the Au-La compound Au3La (Fm-3m) was studied in DFT-PBE, where its average band velocity magnitude at EF equals 7.177 10⁵ m/s.